Calculated properties

TiNiCu2 [I4/mmm] by r²SCAN → calculated E_gap 0.00 eV
Pt2GeSi [Pmn21] by r²SCAN → energy of hydrogen adsorption with the regularized-restored SCAN (r²SCAN) functional -0.78 eV
Ta₇Li₆N₁₄ [No. 148] by r²SCAN → cell volume per atom 10.8 Å³ per atom
Al₂SrLi₂O₂N₂ [No. 84] by HSE → calculated E_gap 4.79 eV
YPr₂Na₃O₆ [No. 15] by r2SCAN+rVV10 (remark: 4f moments left out) → magnetic moment 0.00 μB/atom
HfPb₂O₄ [No. 41] by r²SCAN → E_f -2.24 eV per atom
BaRu2Al5 [C2/m] by r2SCANh → mass density 4.70 g/cm^3, energy relative to the most stable decomposition products 188 meV/atom
(40-1) alpha-arsenic telluride surface by r2SCAN+rVV10 → surface energy γ 0.28 J/m²
SrPd2Sn [P63/mmc], (10-13) surface by r²SCAN → surface energy γ 0.92 J/m²
TaZrCuS₅ [No. 36] by r²SCAN → E_f -1.21 eV per atom
Cs3Bi2Cu3O6 [R-3m] by HSE → calculated E_gap 2.78 eV
Cu₂Zr₂GeSi [No. 63] by r²SCAN → E_f -0.67 eV per atom
(001) AlTa₂B₂ surface [No. 59], slab: large by RPBE → RPBE adsorption energy of H -0.62 eV
Mo₆Li₃NaSe₈ [No. 148] by HSE → calculated E_gap 2.04 eV
In₂AsP [No. 122] by r²SCAN → magnetic moment 0.00 μB/atom
CdMg₃O₄ [No. 47] by r²SCAN → cell volume per atom 10.4 Å³ per atom
K12Hg2BiTe5 [R-3m] by r2SCAN+rVV10 → E_f -0.98 eV per atom
chalcopyrite CuBS₂ by r²SCAN → mass density 4.09 g/cm^3, energy relative to the most stable decomposition products -16 meV/atom, cohesive energy 4.44 eV per atom
MnPd6Pb [R-3m] by r²SCAN → K0 152 GPa
ZnErTlS₃ [No. 63] by r2SCAN+rVV10 (remark: 4f moments left out) → magnetic moment 0.00 μB/atom
(100) Si₃P₄ surface [No. 121] by r²SCAN → surface energy γ 0.96 J/m²
Ga₃MgLiSiTe₂Se₆ [No. 1] by r2SCAN+rVV10 → modulus of elasticity in shear 19 GPa, tensile modulus 48 GPa
MgLi₂Cl₄ [No. 227] by r2SCAN+rVV10 → modulus of elasticity in shear 15 GPa, tensile modulus 39 GPa
(001) PtYCa surface [No. 62] by r²SCAN → surface energy γ 0.78 J/m²